Calculated properties

(11-20)-oriented ordered Hg₀.₂Zn₀.₈Se₀.₄Te₀.₆ surface (No. 160), 8.5 Å thick by DFT (PBEsol) -> surface energy γ 0.22 J/m2
ScRu₂Ge₂ (No. 139) by vdW-DF-cx -> DOS within ~0.4 eV of EF 0.591 states/eV per atom, arithmetic mean of the Voigt and Reuss shear moduli 40.32 GPa, E_VRH 111.2 GPa, elastic tensor component C11 195.7 GPa, elastic tensor component C12 124.5 GPa, elastic tensor component C13 132.1 GPa